Calculated properties

Cd₂MnSeTe₂ (Imm2), -3% biaxial strain parallel to (001); PBEsol (remark: doubtful: the gap is so narrow that the bands may be inverted); electron effective mass: 0.06 m_0
PbSiF₆ (R3̄), +0.5% biaxial strain parallel to (101̄0); LDA; electron effective mass: 0.85 m_0
InScO₃ (C2/m); RPBE; electron effective mass: 0.42 m_0
Ga8Te2Se5S (P3m1), -1.5% uniaxial strain along [11-20], other dimensions held; PBE+D3(BJ); electron effective mass: 0.12 m_0
wurtzite AlN, +1% uniaxial strain parallel to [0001]; PBE+D2; electron effective mass: 0.29 m_0
rocksalt SrS, +3% uniaxial strain parallel to [001]; PBEsol (remark: doubtful); electron effective mass: 0.41 m_0
Mg₂SnSiN₄ (I4̄), -1.6% uniaxial strain parallel to [001]; PBE; electron effective mass: 0.25 m_0
alpha-MgH₂, 16 GPa; PBE; electron effective mass: 0.62 m_0
TaVO₅ (Cmcm); vdW-DF-cx (remark: doubtful); electron effective mass: 0.52 m_0
Li₃AgO₃ (P4₂/mnm); PBE; electron effective mass: 1.13 m_0
GeHfO4 (P312); LAK; electron effective mass: 0.63 m_0
cubic Cs₃Sb, 1.5 GPa; PBE; electron effective mass: 0.36 m_0
MgZnSc4O8 (F-43m), on the lattice of MgZnIn4O8; PBEsol; electron effective mass: 0.47 m_0
AlB₃N₄ (Pm); GLLB-SC; electron effective mass: 0.72 m_0
Al2S3 (Cc), -4.5% biaxial strain in the (001) plane; PBEsol; electron effective mass: 0.45 m_0
ScY₂Al₃N₆ (P3m1); PBEsol (remark: doubtful); electron effective mass: 1.22 m_0